Simulation summary

rev-vdW-DF2 predicts that trigonal Ge<sub>2</sub>ScGaTe<sub>5</sub> (space group P3m1, No. 156) has a volume of 27.9 Å³/atom.

CHGNet 0.3.0 (machine-learned potential) gives CsRbBi2F8 (space group P2/m) (-0.5% biaxial strain in the (010) plane) a volume of 19.4 Å³/atom.

PBE+U predicts that orthorhombic Fe<sub>2</sub>Ta<sub>2</sub>O<sub>6</sub>F (space group Imma, No. 74) has a volume of 11.9 Å³/atom.

PBEsol predicts that orthorhombic strontium scandium niobium oxide Sr<sub>2</sub>ScNbO<sub>6</sub> (space group Amm2, No. 38) has a volume of 13.3 Å³/atom.

PET-OMAD-S+D3(BJ) (machine-learned potential) gives trigonal scandium gallium aluminum nitride Sc<sub>2</sub>GaAlN<sub>4</sub> (space group P3m1, No. 156) (-3% biaxial strain in the (0001) plane) a volume of 11.9 Å³/atom.

GFN1-xTB (tight binding) predicts that hexagonal MoWS<sub>2</sub>Se<sub>2</sub> (space group P-6m2, No. 187) (+1% uniaxial strain along [1-100]) has a volume of 18.3 Å³/atom.

r2SCAN gives Ge3SiO8 (space group P2/m) (+2% biaxial strain in the (100) plane) a volume of 9.1 Å³/atom.

SevenNet-0+D3(BJ) (machine-learned potential) gives Mo2Se3Te (space group P3m1) (P3m1 order with 24% unlike pairs) a volume of 21.2 Å³/atom.